Simulation summary

Task: estimate the DFT (r2SCAN) result for Li4Sr3Si2N6 in C2/m, No. 12.
Answer: ΔE_f -1.07 eV per atom

Q: What does DFT (r2SCAN) give for Mg2Fe2O5 in Cmcm, No. 63?
A: The ΔE_f is -2.19 eV per atom.

Q: What does r2SCAN+rVV10 give for Tl2HgSnTe4 in I-42m?
A: The ΔE_f is -0.29 eV per atom.

Task: estimate the revTPSS result for CaNi2As2 in I4/mmm, No. 139.
Answer: ΔE_f -0.66 eV per atom